DFT results

Within r2SCAN+rVV10, NiTe2(0001) grown on RbLaO2(0001) is found to have a shortest interfacial contact distance of 3.83 Å and a dipole potential step across the interface of 2.89 eV.

Within r2SCAN with hybrid band edges, the a-Zr0.6Ti0.4O2/GaN interface (remark: a learned potential made the glass; this method failed a lab check: barrier for electrons) is found to have an electron tunneling barrier of 0.806 eV.